Within transition-state theory on optB88-vdW//r2SCAN+rVV10, HfCl4 adsorbed on a full inhibitor layer of acetic acid (bound by AcOH + OH* → C2H3O2* + H2O; 0.7 per nm²) on methylated amorphous SiO2 as a model for SiOCH, with 2.8 Si–CH3 nm⁻² and 1.4 OH nm⁻² (1.45 nm² cell, gas at 10 Pa) (remark: not checked against measurements; one patch of a glass that a learned potential made; the slab may have a lower form; with estimated vibrations) is found to have a log10(θ) at adsorption-desorption equilibrium for the intact molecule, 250 °C, reactions ignored of -2.5.